Calculations on gaseous Co(CO)2(NO)(CNMe) (name: dicarbonyl(methyl isocyanide)(nitrosyl)cobalt) with ωB97X-D3(BJ) yield a widest angle at cobalt between Co–C and Co–N bonds of 117 deg. With ωB97X-D3(BJ), we obtain for gaseous Co(CO)2(NO)(NH3)⁺ (doublet, cation of: amminedicarbonyl(nitrosyl)cobalt) a widest angle at cobalt between Co–C and Co–N bonds of 109 deg and an angle N-Co-N of 132 deg.